First-principles data

Within HSE, Sc on Mg's site next to Ti on Mg's site in MgO (Fm-3m) (charge +1, spin 1, about C2v symmetry, nucleus: Ti with 6 O at 2.13 to 2.16 Å, part of the defect and with the most spin) (remark: transition-metal guests' couplings missed their lab check; much of the isotropic part may be the PAW potential's error; the orbital term is left out, and may be large) is found to have an isotropic part of the ⁴⁷Ti hyperfine tensor of 35.8 MHz.

F incorporated on the O sublattice complexed with F incorporated on the O sublattice in rutile TiO2 (P42/mnm) (charge 0, spin 1, about C2 symmetry, nucleus: Ti with 6 O at 2.00 to 2.03 Å, with the most spin, mean of 2 alike) was studied in HSE (remark: hardly checked against measurements for such a metal; much of the isotropic part may be the PAW potential's error; the orbital term is left out, and may be large), where its isotropic part of the ⁴⁷Ti hyperfine tensor equals 14.7 MHz.

Cd incorporated on the Ti sublattice in tetragonal SrTiO3 (I4/mcm) (charge -1, spin 1/2, about C1 symmetry, nucleus: Ti with 6 O at 1.87 to 2.05 Å, 2.02 Å from the atom with the most spin) was studied in HSE (remark: this charge is never the stable one; some of the distortion may be the host's own), where its isotropic part of the ⁴⁷Ti hyperfine tensor equals 4.51 MHz, its ⁴⁷Ti anisotropic hyperfine coupling b (A∥ = a + 2b) equals 0.18 MHz, its nuclear quadrupole coupling constant C_Q of ⁴⁷Ti equals -26.6 MHz, its asymmetry of the EFG tensor equals 0.83, its Voronoi atomic spin population ρ equals -0.031 electrons and its local s-channel spin population (PAW-sphere projection) equals -0.002 electrons.

Within r2SCAN on HSE06 geometries, C incorporated on the Si sublattice complexed with Ti incorporated on the Si sublattice in β-Si3N4 (charge -1, spin 1/2, about Cs symmetry, nucleus: Ti with 5 N at 1.93 to 2.42 Å, part of the defect and with the most spin) (remark: transition-metal guests' couplings missed their lab check; much of the isotropic part may be the PAW potential's error; the orbital term is left out, and may be large; in a test radical the isotropic part was over 25% off the all-electron value) is found to have an isotropic part of the ⁴⁷Ti hyperfine tensor of 21.0 MHz.